Computed values

4H-C with a thickness of 6 µm and a doping concentration of 5 × 10^16 cm^-3 by DFT (PBEsol) -> energy relative to the constituent binaries 9.4 meV/atom
10-µm-thick 3C-Al₃GaN₄ drift layer with a doping concentration of 5 × 10¹⁶ cm⁻³ by DFT (PBEsol) -> energy relative to the constituent binaries 19.3 meV/atom
2H-Ga₃InN₄ layer (10 µm, 2e16 cm⁻³ doping) by DFT (PBEsol) -> energy relative to the constituent binaries 42.6 meV/atom
AlAs with a thickness of 1 µm and a doping concentration of 1 × 10¹⁵ cm⁻³ by DFT (PBEsol) -> energy relative to the constituent binaries 0.0 meV/atom
10 µm of 2H-SiC, doped to 7e15 cm⁻³ by DFT (PBEsol) -> energy relative to the constituent binaries 0.6 meV/atom
cubic (3C) BP layer with a thickness of 20 µm and a doping density of 5 × 10¹⁵ cm⁻³ by DFT (PBEsol) -> energy relative to the constituent binaries 0.0 meV/atom
Ga₂AsP with a thickness of 0.7 µm and a doping concentration of 5 × 10¹⁵ cm⁻³ by DFT (PBEsol) -> energy relative to the constituent binaries 8.4 meV/atom
AlP with a thickness of 1.1 µm and a doping concentration of 1 × 10¹⁵ cm⁻³ by DFT (PBEsol) -> energy relative to the constituent binaries 0.0 meV/atom
cubic (3C) AlGaN₂ layer with a thickness of 7 µm and a doping density of 2 × 10¹⁵ cm⁻³ by DFT (PBEsol) -> energy relative to the constituent binaries 16.0 meV/atom
GaAs with a thickness of 1.15 µm and a doping concentration of 1 × 10¹⁵ cm⁻³ by DFT (PBEsol) -> energy relative to the constituent binaries 0.0 meV/atom
1.8-µm-thick GaP doped at 1×10¹⁶ cm⁻³ by DFT (PBEsol) -> energy relative to the constituent binaries 0.0 meV/atom
Ga2In2As2PSb at −2% strain by DFT (PBEsol) -> energy relative to the constituent binaries 72.2 meV/atom